bare Ru(0001), reaction [C4H7O2]* + HfCp(NMe2)3 → NMe2* + [C4H7O2]Hf(C5H5)(NMe2)2* (HfCp(NMe2)3 = (cyclopentadienyl)tris(dimethylamido)hafnium) at a full inhibitor layer of butanoic acid (bound by nPrCOOH → C4H7O2* + ½ H2; 6.3 per nm²), 1.57 nm² cell; optB88-vdW//r²SCAN+rVV10 (remark: not checked against measurements; a surface atom is drawn up, over an unknown barrier; from a constrained structure, not a true saddle; its electronic state is in doubt); energy of the transition state with respect to the separated reactants 11.28 eV; transition-state energy relative to the adsorbed state 12.09 eV
low-density amorphous InGaZnO4 (5.53 g/cm³), Zn atom (bonded to 4 O at 1.94 to 1.98 Å), quenched sample no. 6, free of defects; HSE06 on r²SCAN geometries (remark: such values missed their lab check; a learned potential made the glass); ⁶⁷Zn C_Q -8.1 MHz
the gas-phase dissociative ionization e⁻ + HfO(OH)2 → HfO(OH)⁺ + OH + 2 e⁻; r²SCAN-D4//ωB97X-D3(BJ) (remark: not checked against measurements); thermochemical reaction threshold ΔE(0 K) 12.34 eV
zinc blende GaN with B on 6.25% of the cation sites, stress-free, one quasi-random Ga45B3N48 cell; r²SCAN+rVV10 (remark: not checked against measurements); energy relative to the wurtzite-type (B4) structure 12.0 meV per formula unit
W(110) (clean) vs. a-Al2O3 (7.2 OH nm⁻²), initial uptake of tetrakis(dimethylamido)hafnium after the inhibitor bis(dimethylamino)dimethylsilane (100 Pa; a full layer wherever it stays), precursor partial pressure 10 Pa; transition-state theory on optB88-vdW//r²SCAN+rVV10 (no better than guessing on published processes) (remark: r2SCAN+rVV10 missed its lab check on sticking probabilities; first steps on ideal surfaces, not a film's selectivity; one patch of a glass that a learned potential made; the slab has a lower form; this approach missed its lab check on selectivity; uptake on W(110) may be too high); log10[uptake rate on W(110) / uptake rate on Al2O3] at 150 °C -13.7
bare C54-TiSi2(001), tetrakis(dimethylamido)hafnium adsorbed on a full inhibitor layer of pyridine (bound by pyridine → C5H4N* + H*; 3.8 per nm²), less one molecule per cell,, 1.57 nm² cell; r²SCAN+rVV10 (remark: the slab has a lower form); closest H···Ti contact, H of the molecule to Ti of the surface 3.08 angstrom; Hf height of the precursor above the pristine layer's top heavy atom 2.1 angstrom; Bader charge of the adsorbate 0.00 e
HfSiO4 (I41/amd), O-site vacancy, total magnetic moment 0 μB for q = +2 and 1 μB for q = +1; DD-r²SCAN (remark: one charge is never the lowest (negative U); one vibration describes it poorly; other motions may carry the capture; such barriers missed their lab check, and real ones can be far lower); Marcus-theory energy barrier to electron capture, initial charge +2 0.31 eV
interstitial O2 molecule in 1:3:6 amorphous In-Ga-Zn oxide (ratio In:Ga:Zn), void-adjacent site average, EF = E_CBM, vs. O2(g); HSE06 (relaxed in HSE06) (remark: a learned potential made the glass; not checked against measurements, and a related check on crystals missed; without dispersion); defect formation energy E^f[X^q] for q = 0 0.82 eV; defect formation energy E^f[X^q] for q = -1 0.04 eV; defect formation energy E^f[X^q] for q = -2 -0.68 eV
dissociation of adsorbed SiI2CH2CHCH2 into adsorbed SiICH2CHCH2 and an adsorbed I atom on Si-terminated MnP-type RhSi(011) (axes b < a < c); r²SCAN+rVV10//rev-vdW-DF2 (remark: the same calculation in rev-vdW-DF2 missed its lab check; no saddle, as the path falls straight to the products); forward barrier on the proposed reaction coordinate, measured from the adsorbed reactant 0.16 eV
interstitial H near the Ge(001)/GeO2 interface, depth of 1.7 Å in amorphous GeO2 from interface 1, 1 O neighbor(s) in charge state +1, 1 H neighbor(s) in charge state -1; HISS (remark: one site in one model; shallow levels aren't counted; its rebonding leaves an atom further out short of a bond; the defect moves or rebonds away from this site; its depth differs with its charge); ground-state charge state in the p-type limit (EF at the Ge VBM) 1 e; stable defect charge at the n-type limit of the Ge gap (EF = E_CBM) -1 e
a Ge dangling bond (backed by three Ge) near the interface of HfO2 on Ge(001), 0.4 Å into the Ge from interface 1, the upper (001) face of Ge against HfO2; TASK (remark: one site in one model; shallow levels aren't counted); ground-state charge state in the p-type limit (EF at the Ge VBM) 0.00 e; stable defect charge at the n-type limit of the Ge gap (EF = E_CBM) -1 e
Ne–Zr pair (neutral atoms, isolated), lowest-lying state found, unrestricted orbitals; scalar-relativistic CCSD(T) (remark: unlike r2SCAN's); net number of unpaired spins at a separation of 1.1 Å 2; net number of unpaired spins at a separation of 1.2 Å 2; net number of unpaired spins at a separation of 1.3 Å 2; net number of unpaired spins at a separation of 1.4 Å 2; net number of unpaired spins at a separation of 1.5 Å 2; net number of unpaired spins at a separation of 2 Å 2
bare Pt(111), reaction Ru(dmbd)(CO)3 → Ru(dmbd)(CO)2* + CO* (Ru(dmbd)(CO)3 = tricarbonyl(2,3-dimethylbutadiene)ruthenium), 1.07 nm² cell; rev-vdW-DF2//r²SCAN+rVV10 (remark: r2SCAN+rVV10 missed its lab check on barriers; its electronic state is in doubt); energy of the transition state with respect to the separated reactants -2.27 eV
gas-phase reaction Bi(hmds)3 → Bi(hmds)2 + hmds, hmds: bis(trimethylsilyl)amido; a collision-limit estimate on ωB97M-V//PBE0-D3(BJ) (remark: not checked against measurements); upper-limit estimate of log10(k∞ / s⁻¹) at T = 200 °C -1.3; upper-limit estimate of log10(k∞ / s⁻¹) at T = 300 °C 3.1; upper-limit estimate of log10(k∞ / s⁻¹) at T = 400 °C 6.2
bare TiN(100), reaction [C2H6N]* + Ru(dmbd)(CO)3 → [C2H6N]Ru(dmbd)(CO)2* + CO (Ru(dmbd)(CO)3 = tricarbonyl(2,3-dimethylbutadiene)ruthenium) at a full inhibitor layer of bis(dimethylamino)dimethylsilane (bound by SiMe2(NMe2)2 → SiC4H12N* + C2H6N*; 1.1 per nm²), 1.78 nm² cell, gas at 10 Pa; transition-state theory on r²SCAN+rVV10 (remark: not checked against measurements; from a constrained structure, not a true saddle; its electronic state is in doubt; with estimated vibrations); Arrhenius activation energy of the reaction from the adsorbed state at 250 °C 2.19 eV; base-10 logarithm of the Arrhenius A factor for reaction from the adsorbed precursor state in s⁻¹ at 250 °C 13.1; log10[k(250 °C)/s⁻¹] for the adsorbed precursor state reacting -8.0; log10 of the reverse rate constant in s⁻¹ at 250 °C 7.4; log10 of the reactive uptake coefficient at 250 °C -18.1
baddeleyite (ZrO2), complex of a C-on-O substitution and a C-on-O substitution, most stable configuration of each charge state; HSE06 (remark: not checked against measurements); lowest principal value of the force dipole tensor at defect charge q = 0 (positive when it dilates the crystal) 2.3 eV; P2 (q = 0), elastic dipole tensor eigenvalue with P1 ≤ P2 ≤ P3 (positive for expansion) 9.0 eV; largest principal value of the elastic dipole tensor in charge state 0 (positive for lattice expansion) 20.7 eV
CF2(ads) on dehydrated amorphous SiO2, 1.4 free OH per 100 Å², strained Si exposed, adsorbed as the whole molecule, 0.69 per square nanometre; r²SCAN+rVV10 (remark: one small patch, and a learned potential made the glass; the surface is metastable, as it has a lower form; at best metastable, as a reacted form is lower in r2SCAN+rVV10); shortest non-bonded adsorbate C to surface H distance 1.98 angstrom; largest change in C-F bond length on adsorption -0.014 angstrom
H_i in a-In-Ga-Zn-O (In:Ga:Zn = 10:1:1), 177-atom supercell, sample 2, EF at the CBM, referenced to ½H2; DD-PBE0 (remark: a learned potential made the glass; not checked against measurements; includes a lasting rearrangement of the glass); defect formation energy at the lowest-energy site (q = -1, OH beside two trapped electrons) 0.50 eV
organosilicate glass (SiCOH) with one methyl group to three Si (modelled as Si30C10O55H30), reaction Si-CH3 + H2O → Si-OH + CH4 of one molecule with one Si-CH3 bond, at one 1.83 Å bond picked for a low transition state, with the attacked Si bonded to 3 O and 1 C, and the leaving C to 3 H and 1 Si at angles of 110°, 111° and 112° to the bond; r²SCAN on r²SCAN+rVV10 geometries (remark: not checked against measurements; the glass is a bond-switching model); encounter complex energy relative to the infinitely separated molecule and glass 0.18 eV
the first intermediate in the aqueous cleavage of the Si-O bond of Si(OSiH3)2(CH3)-OSiH3 (a cluster model of a low-k organosilicate) by water (helped by H2PO4⁻), 3 further explicit waters, etchant at 1 mol/L, associative path; at this point: adduct; B3LYP-D4/C-PCM; silicon–oxygen separation along the bond to the leaving group 1.667 angstrom
Li2PtIn (F-43m); r²SCAN + SOC (remark: not checked against measurements); total Fermi surface area, summed over both spins 31.5 Å⁻²; mean Fermi velocity vF 9.64 ×10⁵ m/s; DOS at EF 0.344 states/(eV atom)
amorphous Al2O3 bearing 7.2 OH groups per square nanometer, surface O atom (bonded to H and Al, and to Si of the adsorbate; 0.1 Å below the adsorbate-free surface's top heavy atom) beside intact adsorbed SiH2I2, adsorption density 0.90 nm⁻²; r²SCAN on r²SCAN+rVV10 geometries (remark: one small patch, and a learned potential made the glass; the surface is metastable, as it has a lower form; partly dissociated, with a bond stretched by over 18%; a bond of the surface opens); net Bader charge of the oxygen atom in the ground state -1.50 e; final-state partial charge on O from Bader analysis, including the charge of the core hole -0.91 e
SiI3N(CH3)2 adsorbed on the Si-terminated Mo3Si(110) surface; RPBE//rev-vdW-DF2 (remark: the same calculation in rev-vdW-DF2 missed its lab check; an adsorbate has partly split); ΔE_ads (negative for stable adsorption) 0.38 eV; formation energy referenced to gas-phase CH4, NH3, SiH4, HI and H2 0.59 eV
wurtzite GaN (P63mc), Sb on Ga's site, in its lowest form at each charge; HSE06 (remark: not checked against measurements); change in defect formation energy at -1.5% volumetric strain under hydrostatic deformation, charge state +2, Fermi level at the VBM 138 meV; change in defect formation energy at +1.5% volumetric strain under hydrostatic deformation, charge state +2, Fermi level at the VBM -133 meV; change in defect formation energy at -2% biaxial strain in the (001) plane for charge state +2, with the Fermi level at the VBM 432 meV; change in defect formation energy at +2% biaxial strain in the (001) plane for charge state +2, with the Fermi level at the VBM -128 meV; strain-induced shift in formation energy for charge state q = +2 with EF at the valence band maximum, uniaxial stress along [100], ε = -1% 145 meV; strain-induced shift in formation energy for charge state q = +2 with EF at the valence band maximum, uniaxial stress along [100], ε = +1% 2 meV